Relaxed structures from a DFT study of Fe on Si's site near the interface of pseudomorphic Si0.75Ge0.25 on Si(001)

They can include metastable forms and reference structures, such as a clean host or a free molecule. Learned potentials proposed many of the starting structures, and made any amorphous part.

A periodic cell (FeGe60Si419, charge -2, net moment 4 μB), relaxed in HSE06:
480
Lattice="12.174 12.174 0 -12.174 12.174 0 0 0 32.9198" pbc="T T T"
Si -0.61 1.856 0.69
Ge -1.83 5.477 0.712
Si 1.83 6.684 0.708
Si -6.706 7.927 0.703
Si 5.469 7.926 0.705
Ge -3.054 9.136 0.712
Ge 9.12 9.135 0.712
Ge 0.63 10.307 0.689
Si -7.906 11.567 0.712
Si 4.271 11.564 0.712
Si -4.26 12.774 0.685
Si 7.914 12.773 0.684
Si -0.61 14.029 0.69
Si -9.137 15.206 0.71
Si 3.038 15.205 0.708
Si -5.495 16.462 0.688
Si 6.679 16.463 0.686
Ge -1.831 17.647 0.712
Si 1.83 18.857 0.706
Ge 0.63 22.482 0.688
Ge 0.013 0.026 2.086
Si -1.203 3.635 2.103
Si 2.406 4.85 2.06
Si -6.069 6.111 2.051
Si 6.106 6.11 2.054
Si -2.423 7.311 2.12
Si 1.231 8.478 2.109
Si -7.32 9.739 2.083
Si 4.856 9.738 2.087
Si -3.705 10.98 2.086
Si 8.469 10.98 2.086
Ge 0.013 12.2 2.086
Si -8.515 13.39 2.079
Si 3.662 13.389 2.076
Ge -4.864 14.618 2.082
Ge 7.31 14.619 2.08
Si -1.204 15.805 2.105
Si 2.406 17.023 2.058
Si -2.424 19.481 2.118
Si 1.231 20.651 2.106
Ge 4.248 5.497 3.441
Si -4.265 6.712 3.435
Ge 4.249 17.671 3.438
Si -4.263 18.885 3.437
Si -3.009 3.033 3.472
Si 0.603 4.276 3.461
Si -0.592 7.893 3.478
Si -9.135 9.136 3.465
Si 3.04 9.135 3.467
Si -5.509 10.355 3.456
Si 6.669 10.353 3.461
Ge -1.869 11.569 3.497
Ge 10.304 11.569 3.496
Si -10.309 12.785 3.468
Si 1.869 12.783 3.463
Si -6.706 13.971 3.463
Si 5.469 13.97 3.46
Si -3.009 15.204 3.478
Si 0.604 16.448 3.459
Si -0.593 20.064 3.472
Si 3.61 7.32 4.844
Si -4.885 8.52 4.783
Si 7.293 8.516 4.79
Si -1.2 9.709 4.829
Si -9.706 10.974 4.824
Si 2.467 10.976 4.823
Si -6.086 12.176 4.839
Si 6.087 12.178 4.839
Si 3.61 19.494 4.841
Si -1.202 21.877 4.822
Ge 1.21 2.435 4.873
Ge -3.642 4.88 4.853
Si 0.005 6.078 4.859
Si -2.454 13.419 4.897
Si 9.721 13.424 4.89
Ge 1.215 14.606 4.866
Ge -7.304 15.8 4.882
Ge 4.869 15.799 4.879
Ge -3.641 17.053 4.856
Si 0.006 18.25 4.855
Si 1.822 6.681 6.229
Ge -6.695 7.886 6.207
Ge 5.48 7.883 6.21
Ge -3.048 9.083 6.197
Ge 0.622 10.367 6.226
Si -7.913 11.619 6.201
Si 4.261 11.616 6.202
Si -4.289 12.817 6.225
Si 7.888 12.824 6.217
Si 1.822 18.855 6.227
Ge -3.038 21.253 6.202
Ge 0.617 22.535 6.216
Si -0.643 1.825 6.272
Si 3.03 3.051 6.292
Si -1.792 5.464 6.253
Si -0.633 13.995 6.268
Si 3.03 15.222 6.29
Si -5.466 16.428 6.27
Si 6.708 16.426 6.267
Si -1.787 17.639 6.253
Si -0.005 0.019 7.635
Si -1.216 3.651 7.641
Si 2.43 4.879 7.631
Si -2.463 7.251 7.609
Si 1.209 8.498 7.587
Ge -7.292 9.79 7.604
Ge 4.877 9.788 7.604
Ge -3.634 10.978 7.618
Ge 8.545 10.987 7.604
Si 0 12.202 7.649
Si -8.515 13.399 7.623
Si 3.655 13.397 7.624
Si -4.87 14.613 7.624
Si 7.303 14.614 7.625
Si -1.205 15.819 7.63
Si 2.429 17.051 7.627
Si -6.096 18.225 7.633
Si 6.079 18.226 7.628
Si -2.453 19.42 7.62
Si 1.208 20.671 7.585
Si 0.611 4.265 9.004
Si 4.261 5.444 9.001
Si -4.271 6.646 8.978
Ge -0.636 7.919 8.99
Ge 3.008 9.131 9.015
Si -5.463 10.36 9.01
Si 6.719 10.367 8.988
Si -1.796 11.576 9.033
Si 10.377 11.576 9.027
Si -10.349 12.794 8.974
Si 1.834 12.801 8.997
Si -6.699 14.039 8.989
Si 5.476 14.027 8.986
Si -3.033 15.2 8.982
Si 9.125 15.203 9.001
Si 0.615 16.441 9.005
Si 4.261 17.617 8.992
Si -4.267 18.823 8.978
Ge -0.62 20.09 9.008
Ge 3.005 21.32 9.007
Si 1.256 2.436 10.341
Si -3.679 17.001 10.335
Si -3.688 4.843 10.36
Si 0.016 6.09 10.368
Ge 3.661 7.261 10.434
Ge -4.855 8.504 10.381
Ge 7.311 8.521 10.362
Si -1.217 9.761 10.417
Si -9.795 10.993 10.377
Si 2.375 10.981 10.381
Ge -6.056 12.209 10.385
Ge 6.112 12.197 10.383
Si -2.446 13.389 10.371
Si 9.733 13.386 10.375
Si 1.251 14.626 10.363
Si -7.308 15.821 10.399
Si 4.864 15.818 10.385
Si 0.024 18.249 10.392
Ge 3.662 19.442 10.413
Si -1.222 21.938 10.419
Ge -0.58 1.803 11.748
Si 3.014 3.065 11.746
Ge -1.849 5.503 11.739
Si -5.465 16.454 11.74
Ge -1.864 17.688 11.737
Si 1.786 6.645 11.785
Si -6.672 7.874 11.802
Si 5.534 7.85 11.794
Si -3.033 9.161 11.787
Si 9.134 9.157 11.781
Si 0.613 10.329 11.783
Ge -7.956 11.596 11.776
Ge 4.221 11.558 11.778
Si -4.225 12.815 11.802
Si 7.95 12.798 11.792
Ge -0.587 13.971 11.753
Si 3.043 15.227 11.764
Si 6.685 16.428 11.756
Si 1.81 18.848 11.797
Si 0.61 22.522 11.773
Si 2.447 4.862 13.123
Si -2.47 7.335 13.146
Si 1.257 8.507 13.129
Si 3.601 13.408 13.149
Si -4.87 14.644 13.129
Si 7.309 14.621 13.13
Si -6.072 18.223 13.143
Si 1.253 20.706 13.127
Ge -1.227 3.655 13.197
Ge -7.286 9.72 13.186
Ge 4.873 9.677 13.193
Si -3.643 10.974 13.156
Si 8.525 10.966 13.16
Si 0.009 12.129 13.165
Si -8.559 13.443 13.154
Ge -1.228 15.837 13.182
Si 2.446 17.039 13.154
Si 6.097 18.233 13.163
Si -2.472 19.517 13.157
Si 0.014 24.313 13.169
Si 0.666 4.261 14.493
Fe 4.258 5.484 14.521
Si -4.263 6.694 14.53
Ge -0.608 7.938 14.516
Si -1.821 11.556 14.524
Si 10.353 11.556 14.518
Si -10.341 12.759 14.521
Si 1.817 12.756 14.527
Ge 5.465 13.996 14.53
Si 9.076 15.238 14.539
Si -3.098 15.256 14.543
Si 0.641 16.442 14.526
Si 4.263 17.651 14.53
Si -4.279 18.873 14.505
Ge -0.609 20.132 14.508
Si 3.019 9.089 14.59
Si 6.726 10.345 14.555
Si -5.432 10.351 14.561
Ge -6.703 14.026 14.559
Si 3.028 21.286 14.557
Ge 1.252 2.438 15.921
Si -3.658 4.883 15.912
Ge 0.048 6.064 15.931
Si 3.657 7.291 15.936
Si -4.854 8.513 15.905
Si 7.296 8.505 15.906
Si -1.225 9.768 15.925
Si -9.74 10.95 15.903
Si 2.426 10.948 15.893
Si -6.087 12.149 15.915
Si 6.081 12.143 15.925
Ge -2.464 13.4 15.91
Ge 9.719 13.394 15.915
Ge 1.223 14.602 15.921
Si -7.304 15.876 15.946
Si 4.871 15.853 15.924
Si -3.687 17.07 15.913
Ge 0.012 18.255 15.933
Si 3.659 19.47 15.909
Si -1.232 21.948 15.929
Si -0.603 1.834 17.307
Si -1.834 5.466 17.287
Si 1.875 6.732 17.327
Si -6.688 7.917 17.267
Si 5.457 7.936 17.28
Si -3.041 9.128 17.281
Si 9.116 9.126 17.271
Si 0.61 10.356 17.281
Si 4.247 11.548 17.275
Si -7.919 11.56 17.275
Si -4.301 12.771 17.31
Si 7.877 12.765 17.305
Si -0.624 14.005 17.318
Si -9.065 15.211 17.317
Si 3.074 15.228 17.303
Si -5.486 16.419 17.297
Si 6.698 16.448 17.28
Si -1.864 17.638 17.289
Si 1.863 18.877 17.308
Si 0.607 22.536 17.276
Si -6.087 6.096 18.642
Si 6.085 6.097 18.629
Si -2.431 7.301 18.643
Si -7.307 9.737 18.637
Si 3.662 13.384 18.641
Si 7.298 14.613 18.644
Si -2.441 19.48 18.642
Si 1.221 20.709 18.643
Si 0.001 0.002 18.654
Si -1.221 3.654 18.659
Si 2.447 4.869 18.65
Si 1.202 8.531 18.664
Si 4.881 9.744 18.657
Si -3.66 10.948 18.65
Si 8.511 10.943 18.653
Si -0.002 12.172 18.653
Si -8.526 13.376 18.663
Si -4.859 14.616 18.665
Si -1.231 15.832 18.663
Si 2.445 17.045 18.663
Si 0.617 4.267 20.005
Si 4.269 5.483 20.007
Si -4.26 6.701 20.005
Si -0.618 7.921 20.019
Si -9.13 9.135 20.008
Si 3.043 9.139 20.007
Si -5.485 10.343 20.009
Si 6.691 10.357 20.025
Si -1.831 11.56 20.011
Si 10.344 11.56 20.004
Si -10.348 12.772 20.021
Si 1.829 12.785 20.005
Si -6.693 13.997 20.011
Si 5.479 14 20.011
Si -3.041 15.206 20.031
Si 9.125 15.214 20.01
Si 0.606 16.439 20.009
Si 4.269 17.657 20.016
Si -4.271 18.873 20.002
Si -0.61 20.087 19.998
Si 1.216 2.436 21.366
Si -3.655 4.871 21.366
Si 0 6.089 21.367
Si 3.652 7.307 21.365
Si -4.874 8.521 21.371
Si 7.302 8.522 21.371
Si -1.229 9.74 21.379
Si -9.742 10.951 21.38
Si 2.438 10.961 21.369
Si -6.086 12.173 21.37
Si 6.094 12.183 21.38
Si -2.428 13.383 21.382
Si 9.737 13.388 21.368
Si 1.218 14.61 21.366
Si -7.303 15.828 21.366
Si 4.872 15.827 21.371
Si -3.656 17.048 21.366
Si -0.001 18.266 21.367
Si 3.65 19.483 21.37
Si -1.22 21.91 21.366
Si -0.609 1.826 22.726
Si 3.043 3.047 22.725
Si -1.826 5.479 22.726
Si 1.826 6.699 22.726
Si -6.698 7.914 22.732
Si 5.475 7.914 22.729
Si -3.052 9.133 22.738
Si 9.129 9.129 22.729
Si 0.608 10.351 22.728
Si -7.912 11.566 22.731
Si 4.261 11.571 22.731
Si -4.261 12.777 22.734
Si 7.917 12.786 22.738
Si -0.603 13.996 22.735
Si 3.042 15.221 22.728
Si -5.479 16.434 22.729
Si 6.698 16.436 22.731
Si -1.828 17.653 22.726
Si 1.824 18.872 22.729
Si 0.604 22.516 22.733
Si -1.219 3.652 24.087
Si 2.433 4.872 24.085
Si -6.089 6.087 24.09
Si 6.085 6.087 24.087
Si -2.437 7.303 24.089
Si 1.216 8.524 24.087
Si -7.305 9.741 24.091
Si 4.87 9.742 24.087
Si -3.656 10.957 24.099
Si 8.523 10.956 24.092
Si 0.003 12.173 24.095
Si 12.171 12.174 24.088
Si -8.524 13.395 24.086
Si 3.652 13.395 24.09
Si -4.869 14.608 24.088
Si 7.308 14.612 24.094
Si -1.217 15.827 24.087
Si 2.433 17.045 24.088
Si -2.435 19.477 24.089
Si 1.213 20.694 24.093
Si 0.608 4.264 25.447
Si 4.259 5.478 25.446
Si -0.61 7.914 25.448
Si -9.133 9.133 25.448
Si 3.043 9.134 25.446
Si 6.695 10.347 25.449
Si -10.35 12.786 25.447
Si -6.697 14 25.446
Si 5.479 14.001 25.448
Si -3.044 15.215 25.448
Si 0.607 16.437 25.449
Si 4.259 17.652 25.448
Si -4.262 18.867 25.448
Si -3.042 3.045 25.453
Si -4.261 6.694 25.45
Si -5.483 10.347 25.455
Si -1.826 11.566 25.454
Si 10.348 11.567 25.452
Si 1.828 12.785 25.452
Si -0.612 20.085 25.453
Si 1.216 2.438 26.808
Si -3.654 4.868 26.812
Si -0.002 6.088 26.809
Si 3.651 7.306 26.803
Si -4.869 8.52 26.81
Si 7.306 8.52 26.807
Si -1.217 9.739 26.811
Si -9.74 10.96 26.807
Si 2.437 10.959 26.808
Si -6.092 12.175 26.81
Si 6.085 12.174 26.808
Si -2.435 13.393 26.814
Si 9.739 13.393 26.814
Si 1.217 14.612 26.811
Si -7.306 15.826 26.805
Si 4.869 15.826 26.807
Si -3.656 17.04 26.808
Si -0.003 18.26 26.813
Si 3.65 19.479 26.805
Si -1.218 21.914 26.811
Si -0.607 1.831 28.172
Si 3.044 3.046 28.167
Si -1.828 5.476 28.17
Si 1.827 6.699 28.166
Si -6.697 7.91 28.163
Si 5.478 7.909 28.162
Si -3.044 9.133 28.171
Si 9.129 9.132 28.17
Si 0.612 10.35 28.167
Si -7.918 11.568 28.171
Si 4.26 11.567 28.171
Si -4.266 12.783 28.169
Si 7.909 12.783 28.169
Si -0.608 14.004 28.173
Si 3.045 15.22 28.169
Si -5.483 16.431 28.168
Si 6.692 16.432 28.17
Si -1.831 17.647 28.169
Si 1.826 18.872 28.167
Si 0.61 22.524 28.167
Si 0.005 0.003 29.527
Si -1.218 3.654 29.537
Si 2.437 4.874 29.525
Si 6.078 6.083 29.525
Si -2.44 7.302 29.525
Si 1.222 8.525 29.527
Si -7.303 9.736 29.52
Si 4.873 9.734 29.52
Si -3.654 10.96 29.531
Si 8.52 10.959 29.53
Si 0.005 12.176 29.527
Si -8.523 13.397 29.532
Si 3.652 13.395 29.532
Si -4.877 14.606 29.531
Si 7.298 14.606 29.532
Si -1.219 15.827 29.538
Si 2.436 17.047 29.527
Si 6.078 18.258 29.526
Si -2.442 19.474 29.524
Si 1.221 20.699 29.527
Si 0.616 4.266 30.89
Si 4.255 5.48 30.897
Si -4.272 6.697 30.881
Si -0.609 7.909 30.875
Si -9.12 9.126 30.887
Si 3.055 9.125 30.887
Si -5.484 10.35 30.886
Si 6.691 10.348 30.886
Si -1.823 11.574 30.884
Si 10.351 11.574 30.883
Si -10.347 12.785 30.892
Si 1.828 12.783 30.892
Si -6.701 14.002 30.9
Si 5.474 14.001 30.9
Si -3.052 15.212 30.891
Si 9.124 15.214 30.891
Si 0.616 16.439 30.89
Si 4.255 17.654 30.896
Si -4.273 18.87 30.881
Si -0.611 20.082 30.875
Si -3.68 4.867 32.235
Si 0.021 6.099 32.242
Si -4.901 8.515 32.239
Si 7.273 8.514 32.239
Si -1.221 9.736 32.217
Si -9.7 10.961 32.236
Si 2.476 10.96 32.237
Si -3.681 17.039 32.235
Si 0.019 18.271 32.243
Si -1.221 21.909 32.217
Si 1.22 2.439 32.252
Si 3.65 7.304 32.265
Si -6.089 12.171 32.256
Si 6.087 12.17 32.255
Si -2.432 13.392 32.257
Si 9.743 13.393 32.257
Si 1.22 14.612 32.252
Si -7.319 15.828 32.262
Si 4.856 15.828 32.261
Si 3.649 19.478 32.264
